Simulation summary

Within r2SCAN meta-GGA, Pd5GaAs (space group No. 123) is found to have a density of states at the Fermi level of 0.12 per eV per atom.

Within r2SCAN meta-GGA, Y3Pt4Ge13 (space group No. 9) is found to have a density of states at the Fermi level of 0.24 per eV per atom.

BaPd3Sn2 (space group No. 183) was studied in r2SCAN meta-GGA, where its density of states at the Fermi level equals 0.40 per eV per atom.

TaAl7 (space group No. 225) was studied in r2SCAN meta-GGA, where its density of states at the Fermi level equals 0.52 per eV per atom.

Within r2SCAN meta-GGA, Sc8P3Te4S (space group R-3m) is found to have a density of states at the Fermi level of 0.43 per eV per atom.

Within r2SCAN meta-GGA, CaPdAu3 (space group Cmcm) is found to have a density of states at the Fermi level of 0.34 per eV per atom.

Within r²SCAN+rVV10, BaAu2SnSb (space group I-4m2) is found to have a density of states at the Fermi level of 0.34 per eV per atom.

CeAg3Br8 (space group No. 166) was studied in r²SCAN+rVV10, where its density of states at the Fermi level equals 0.68 per eV per atom.

Ca2Zn2In (space group No. 71) was studied in r2SCAN meta-GGA, where its density of states at the Fermi level equals 0.44 per eV per atom.

Within r2SCAN meta-GGA, La2CoGa6 (space group Fm-3m) is found to have a density of states at the Fermi level of 0.34 per eV per atom.

ordered Hf0.75Zr0.25Co (space group No. 166) was studied in r2SCAN meta-GGA, where its density of states at the Fermi level equals 0.40 per eV per atom.

Mn4Ir2GaSi (space group No. 115) was studied in r2SCAN meta-GGA, where its density of states at the Fermi level equals 0.21 per eV per atom.

Y4Ru2CuZn (space group No. 166) was studied in r2SCAN meta-GGA, where its density of states at the Fermi level equals 0.64 per eV per atom.

Within r2SCAN meta-GGA, MnRhIr2 (space group No. 139) is found to have a density of states at the Fermi level of 1.03 per eV per atom.

Within r2SCAN meta-GGA, SrRh2Cu3 (space group No. 63) is found to have a density of states at the Fermi level of 0.48 per eV per atom.

Within r2SCAN meta-GGA, Ba4Ir3O10 (space group No. 14) is found to have a density of states at the Fermi level of 0.24 per eV per atom.

Y5AgSn3 (space group No. 193) was studied in r2SCAN meta-GGA, where its density of states at the Fermi level equals 0.61 per eV per atom.

Y6C2NSe3 (space group C2/m) was studied in r2SCAN meta-GGA, where its density of states at the Fermi level equals 0.19 per eV per atom.

Within r2SCAN meta-GGA, MgFe2NiC (space group No. 123) is found to have a density of states at the Fermi level of 0.39 per eV per atom.

Within r2SCAN meta-GGA, ScHf2Al6 (space group No. 191) is found to have a density of states at the Fermi level of 0.33 per eV per atom.

Within r2SCAN meta-GGA, Sc3Co2Zn9 (space group No. 71) is found to have a density of states at the Fermi level of 0.53 per eV per atom.

Sc3HfCu2 (space group P4/mmm) was studied in r2SCAN meta-GGA, where its density of states at the Fermi level equals 0.80 per eV per atom.

La2NS (space group No. 166) was studied in r2SCAN meta-GGA, where its density of states at the Fermi level equals 0.40 per eV per atom.

LaPt4Cu (space group P-6m2) was studied in r2SCAN meta-GGA, where its density of states at the Fermi level equals 0.83 per eV per atom.

SrLa2Ir (space group No. 160) was studied in r2SCAN meta-GGA, where its density of states at the Fermi level equals 0.76 per eV per atom.

LaSc4In5 (space group P4/mmm) was studied in r2SCAN meta-GGA, where its density of states at the Fermi level equals 0.55 per eV per atom.

FeCo2Ni3 (space group No. 11) was studied in r2SCAN meta-GGA, where its density of states at the Fermi level equals 0.88 per eV per atom.

La3Cu2In4 (space group No. 12) was studied in r2SCAN meta-GGA, where its density of states at the Fermi level equals 0.63 per eV per atom.

Mg2Pt3Zn (space group No. 65) was studied in r2SCAN meta-GGA, where its density of states at the Fermi level equals 0.21 per eV per atom.

Ba2In2As2P (space group No. 12) was studied in r²SCAN+rVV10, where its density of states at the Fermi level equals 0.34 per eV per atom.

Y2Pd3AlSi4 (space group No. 115) was studied in r2SCAN meta-GGA, where its density of states at the Fermi level equals 0.26 per eV per atom.

Zr2Fe2In (space group No. 65) was studied in r2SCAN meta-GGA, where its density of states at the Fermi level equals 0.58 per eV per atom.